Calculated properties

hybrid DFT (HSE06) predicts that Tl2AgCuTe2 [Pmn21] has a calculated lowest direct bandgap of 1.01 eV.
hybrid DFT (HSE06) predicts that rhombohedral Br1 F3 Si1 [No. 160] has a calculated lowest direct bandgap of 6.80 eV.
hybrid DFT (HSE06) predicts that cubic rubidium lithium hafnium fluoride (RbLiHfF6) [No. 216] has a calculated lowest direct bandgap of 9.88 eV.
hybrid DFT (HSE06) predicts that tetragonal calcium magnesium copper arsenide (CaMg2Cu3As3) [No. 129] has a calculated lowest direct bandgap of 0.33 eV, a ρ of 5.26 g cm⁻³ and an E_hull (compound itself excluded from the hull) of 38 meV atom⁻¹.
hybrid DFT (HSE06) gives Rb8(O2)Br6 [I4/mmm] a calculated lowest direct bandgap of 3.07 eV.
HSEsol gives tetragonal cesium strontium chloride (Cs2SrCl4) [No. 139] a calculated lowest direct bandgap of 6.23 eV, a ρ of 3.07 g cm⁻³ and an E_hull (compound itself excluded from the hull) of 20 meV atom⁻¹.
hybrid DFT (HSE06) predicts that NaPO3 [P212121] has a calculated lowest direct bandgap of 7.03 eV and a ρ of 2.48 g cm⁻³. Measurements on NaPO3 (phase not stated) find a density of 2.48 g/cm³ (288 to 298 K).
DFT (r2SCAN) gives orthorhombic rubidium iron oxide (RbFeO2) [No. 33] a calculated lowest direct bandgap of 2.84 eV.